Calculated properties

An isolated sheet of Hf₃Se₆Te₂V (space group Pm, No. 6) (2-layer-thick film) was studied in r²SCAN+D3(BJ), where its maximum local spin moment equals 1.625 Bohr magnetons.
Within r²SCAN+D3(BJ)-ATM, a S dopant on a Se site (next to 2 Pt and 1 Sn) in PtSe₄Sn (space group C2/m, No. 12) (1 out of 24) (remark: doubtful: the reference from which the result counts may be unsound) is found to have an energy of substitution of -0.08 eV.
Within HISS, a (001)-oriented surface of GaGe₂Na₅ (space group P2₁/m, No. 11) (8.1 Å thick) is found to have a calculated Eg (direct) of 0.722 eV.
A (11-20) film of BaAg2Al (about 11 Å thick (on the ordered crystal's own axes), with Au for the outermost Ag) was studied in BLYP, where its mean density of states in a window of roughly ±0.2 eV centred on EF equals 0.709 states/eV per atom.